DFT results

[RPBE//rev-vdW-DF2] reaction Ta(N(CH3)2)(NH)* → Ta(N(CH3)2)N* + H* on N-terminated ε-TaN(10-11) (remark: this method puts whole depositions too far uphill): reaction energy with each species adsorbed separately = -1.06 eV
[GGA-PBEsol] rutile-type TiO₂ with 2 substitutional In on the Ti sublattice and 1 vacancy on the O sublattice per 12-formula-unit cell, lowest arrangement found, stress-free, space group Pm, the ideal rutile cell's axes a ≤ b, single domain at 0 K and fixed strain (remark: the same calculation in r2SCAN+rVV10 missed its lab check; the rutile cell can't hold a distortion that may lower it; seems to include a switch that may be irreversible; the cell is polar, so this may be a frozen ferroelectric's response; undoped rutile TiO2 comes out much too soft): ε_r along c between E = −1 and +1 MV/cm = 140, polarization change ΔP from 0 to 1 MV/cm along the stiffer of the ±c directions = 5.28 μC/cm2, stored energy density at 1 MV/cm along c (stiffer field polarity) = 2.50 J/cm³, change in c-axis polarization on applying 1 MV/cm along c with the softer polarity = 19.41 μC/cm2, U_stored (E = 1 MV/cm, E ∥ c, softer polarity) = 8.64 J/cm³
[r²SCAN] amorphous GaZnO_x (Ga/Zn = 1/5), Zn atom (neighbours O at 1.90, 1.93, 1.98 and 2.02 Å; nearest metal Zn at 2.73 Å; 4.25 Å from the defect) at an O vacancy (charge +1; the missing O was bonded to 1 Ga and 3 Zn; nearest metals Ga at 1.7 Å, Zn at 1.8 Å, Zn at 2.8 Å, Zn at 2.8 Å and Zn at 3.1 Å) (remark: not checked against measurements; a learned potential made the glass; the isotropic part lacks core polarization; this form is never the stable one in HSE06): isotropic value of the ⁶⁷Zn hyperfine A tensor = 18.7 MHz, principal ⁶⁷Zn hyperfine coupling constant of smallest magnitude = 17.6 MHz, intermediate-magnitude principal value of the ⁶⁷Zn hyperfine tensor = 17.8 MHz, ⁶⁷Zn HFC tensor principal value of greatest magnitude = 20.8 MHz
[r2SCAN ΔSCF on r2SCAN+rVV10 geometries] bare Cu(111) slab, C atom (bonded to 3 H and Al, and to Cu of the surface) of intact adsorbed AlMe3, adsorbed at an areal density of 1.14/nm² (remark: not checked against measurements): ΔE_B(C 1s) relative to C bound to 3 H and Al in gaseous Me3Al, after adding the work function Φ of the adsorbate-free surface = -1.17 eV, initial-state part of the C 1s shift (relative to C bonded to 3 H and Al in gaseous AlMe3, after adding the adsorbate-free surface's work function) = 1.77 eV, final-state (screening) part of the C 1s shift (relative to C bonded to 3 H and Al in gaseous AlMe3, after adding the adsorbate-free surface's work function) = -2.94 eV